Task: estimate the r2SCAN+rVV10 result for CsPbBrCl2 [P4/mbm].
Answer: Bader partial charge averaged over Cs sites 0.88 e, Bader partial charge averaged over Pb sites 1.28 e, Bader partial charge averaged over Br sites -0.70 e and Bader partial charge averaged over Cl sites -0.73 e